Computed values

When a bilayer of α-In2Se3 (fourfold side up) on α-In2Se3 (fourfold side down) in AbBcA BaCcB stacking (under a vertical pressure of 0.5 GPa, sites lettered from the bottom, anions in capitals) is calculated with rev-vdW-DF2 (remark: not checked against measurements; a layer's own planes slip at some shifts, so it may keep its form only by symmetry; sensitive to the choice of valence shells), the perpendicular distance between facing atomic planes of neighbouring layers is 2.830 Å.